DFT results

According to PET-OMat-S (machine-learned potential), the (010) surface of PdNiGe2 (P21/m) (5.3 Å film) has a surface energy of 1.1 J/m².

At the GGA-PBEsol level, a substitutional Fe impurity at the Ge site (site 1 of 2) in GeO4Si (Pmmm) (25% Fe-doped) shows a calculated widest gap near the Fermi level of 0.395 eV and a calculated gap between filled and empty levels of 0.395 eV.